With r2SCAN+rVV10, we obtain for the reaction Ru(tmm)(CO)3 → Ru(tmm)(CO)2* + CO* (Ru(tmm)(CO)3 = tricarbonyl(trimethylenemethane)ruthenium) at a full inhibitor layer of methanethiol (bound by MeSH → CH3S* + ½ H2; 6.3 per nm²), less one molecule per cell, on bare Ru(0001) (1.57 nm² cell) (remark: the inhibitors move aside, over an unknown barrier) a QTAIM charge of the reacting C atom at the transition state of 0.65 e. With r2SCAN+rVV10, we obtain for the reaction SiPh(OMe)3 → C9H13O3Si* + H* (by C-H scission; SiPh(OMe)3 = trimethoxy(phenyl)silane) on clean (111) surface of copper (supercell area of 1.48 nm²) a QTAIM charge of the reacting C atom at the transition state of 0.33 e and a QTAIM charge of the reacting H atom at the transition state of -0.10 e. With r2SCAN+rVV10, we obtain for the reaction SiH2Cl* + H* → SiH2* + HCl(g) (elimination from an adsorbed fragment; the group's Cl leaves with the other site's H, and its Si atom bonds to that site) at two neighbouring top atoms (C-SiH2Cl and C-H) on otherwise H-covered 4H-SiC(000-1) (0.98 nm² cell) (remark: charges from the smooth valence density) a net charge on the reacting C atom from Bader analysis of the transition state of -2.38 e, a net charge on the reacting H atom from Bader analysis of the transition state of 0.27 e, a net charge on the reacting Si atom from Bader analysis of the transition state of 2.58 e and a net charge on the reacting Cl atom from Bader analysis of the transition state of -0.74 e. Calculations on the reaction Mo(CO)6 → Mo(CO)5* + CO* (dissociative adsorption) on bare Mo(110) (1.12 nm² cell) with r2SCAN+rVV10 (remark: the saddle covers only a later part of the step) yield a q_B(reacting C, TS) of -0.11 e. With r2SCAN+rVV10, we obtain for the reaction HfCp2Cl2 → C10H9Cl2Hf* + H* (by C-H scission; HfCp2Cl2 = dichlorobis(cyclopentadienyl)hafnium) at a full inhibitor layer of (dimethylamino)trimethylsilane (bound by SiMe3(NMe2) → SiC5H14N* + ½ H2; 2.0 per nm²) on clean (110) surface of tungsten (supercell area of 1.48 nm²) (remark: the inhibitors move aside, over an unknown barrier) a QTAIM charge of the reacting C atom at the transition state of -0.50 e and a QTAIM charge of the reacting H atom at the transition state of -0.09 e. Calculations on the reaction Hf(NMe2)4 → C8H23HfN4* + H* (by C-H scission; Hf(NMe2)4 = tetrakis(dimethylamido)hafnium) at a full inhibitor layer of bis(dimethylamino)dimethylsilane (bound by SiMe2(NMe2)2 → SiC6H17N2* + ½ H2; 1.2 per nm²) on clean (111) surface of platinum (supercell area of 1.67 nm²) with r2SCAN+rVV10 (remark: an unconfirmed saddle; other bonds change too) yield a QTAIM charge of the reacting C atom at the transition state of 0.56 e and a QTAIM charge of the reacting H atom at the transition state of -0.01 e. Calculations on the reaction O-AlMe2* + H → O-AlMe(CH2)* + H2 (hydrogen abstraction by a radical; following O-H* + AlMe3 → O-AlMe2* + CH4; the grafted Al is bonded to one O and one OH of the surface) on alpha-cristobalite SiO2 (101) surface, single silanol coverage 4.9 /nm² (surface supercell of 1.63 nm²) with r2SCAN+rVV10 yield a q_B(reacting C, TS) of -0.78 e. With r2SCAN+rVV10, we obtain for the reaction [C4H9O3P]H* + RuO4 → [C4H9O3P]ORuO2(OH)* at a full inhibitor layer of butylphosphonic acid (bound by BuPO3H2 → PC4H10O3* + ½ H2; 5.6 per nm²) on TiN (100), bare (supercell area of 1.78 nm²) (remark: an unconfirmed saddle; its electronic state is in doubt) a QTAIM charge of the reacting C atom at the transition state of -0.08 e and a QTAIM charge of the reacting H atom at the transition state of 0.45 e. Calculations on the reaction BuSH → C4H9S* + H* (by C-H scission; BuSH = butanethiol) on clean (111) surface of iridium (supercell area of 1.02 nm²) with r2SCAN+rVV10 yield a QTAIM charge of the reacting C atom at the transition state of -0.10 e and a QTAIM charge of the reacting H atom at the transition state of 0.04 e.